Calculated properties

Formula; System; Functional; Remark; Result
gaseous Ga(NH2)3; name: triamidogallium; binary-encounter-Bethe (BEB) theory on Hartree-Fock orbitals with an ωB97M-V threshold; this method missed its lab check; maximum total ionisation cross section by electron impact 10.4 Å²
gaseous TeCl(NCO); name: chloro(isocyanato)tellurium; binary-encounter-Bethe (BEB) theory on G0W0 levels//ωB97X-D3(BJ); this method missed its lab check; maximum total ionisation cross section by electron impact 12.7 Å²
gaseous InFI; name: fluoroiodoindium; binary-encounter-Bethe (BEB) theory on Hartree-Fock orbitals with an ωB97M-V threshold; this method missed its lab check; maximum total ionisation cross section by electron impact 9.57 Å²
gaseous SiMe(OEt); name: ethoxo(methyl)silicon; binary-encounter-Bethe (BEB) theory on G0W0 levels//ωB97X-D3(BJ); this method missed its lab check; maximum total ionisation cross section by electron impact 14.4 Å²
gaseous InMe3; name: trimethylindium (TMIn); binary-encounter-Bethe (BEB) theory on Hartree-Fock orbitals with an ωB97M-V threshold; this method missed its lab check; maximum total ionisation cross section by electron impact 13.6 Å²
gaseous SeH(NH2); name: amidohydridoselenium; binary-encounter-Bethe (BEB) theory on Hartree-Fock orbitals with an ωB97M-V threshold; this method missed its lab check; maximum total ionisation cross section by electron impact 7.10 Å²
gaseous Sb(vinyl)3; name: trivinylantimony; binary-encounter-Bethe (BEB) theory on Hartree-Fock orbitals with an ωB97M-V threshold; this method missed its lab check; maximum total ionisation cross section by electron impact 19.1 Å²
gaseous ZnMe(dmae); name: (2-dimethylaminoethoxo)(methyl)zinc; binary-encounter-Bethe (BEB) theory on Hartree-Fock orbitals with an ωB97M-V threshold; this method missed its lab check; maximum total ionisation cross section by electron impact 19.3 Å²
gaseous InH2; name: indium dihydride; binary-encounter-Bethe (BEB) theory on Hartree-Fock orbitals with an ωB97M-V threshold; this method missed its lab check; maximum total ionisation cross section by electron impact 5.40 Å²
gaseous MoCl4(OEt); name: tetrachloro(ethoxo)molybdenum; binary-encounter-Bethe (BEB) theory on G0W0 levels//ωB97X-D3(BJ); not checked against measurements; "maximum total ionisation cross section by electron impact 26.1 Å²; electron energy at the ionization cross section maximum 72 eV"
gaseous SiHFI; name: fluoroiodosilyl radical; binary-encounter-Bethe (BEB) theory on G0W0 levels//ωB97X-D3(BJ); this method missed its lab check; maximum total ionisation cross section by electron impact 9.74 Å²
gaseous AlEt; name: ethylaluminium; binary-encounter-Bethe (BEB) theory on G0W0 levels//ωB97X-D3(BJ); this method missed its lab check; maximum total ionisation cross section by electron impact 10.3 Å²
gaseous SeBr4; name: selenium tetrabromide; binary-encounter-Bethe (BEB) theory on Hartree-Fock orbitals with an ωB97M-V threshold; this method missed its lab check; maximum total ionisation cross section by electron impact 19.2 Å²
gaseous Si2H4; name: disilene; binary-encounter-Bethe (BEB) theory on G0W0 levels//ωB97X-D3(BJ); this method missed its lab check; maximum total ionisation cross section by electron impact 9.68 Å²
gaseous AsH2(tBu); name: (tert-butyl)arsine; binary-encounter-Bethe (BEB) theory on G0W0 levels//ωB97X-D3(BJ); this method missed its lab check; maximum total ionisation cross section by electron impact 16.8 Å²
gaseous SiEt2Cl; name: chlorodiethylsilicon; binary-encounter-Bethe (BEB) theory on G0W0 levels//ωB97X-D3(BJ); this method missed its lab check; maximum total ionisation cross section by electron impact 19.2 Å²